Computed values

According to RPBE//rev-vdW-DF2, the decomposition of surface-bound SiHF2 to surface-bound SiHF and fluorine adatom on Mo(110) has a forward barrier Ea,fwd, referenced to the adsorbed reactant of 0.59 eV.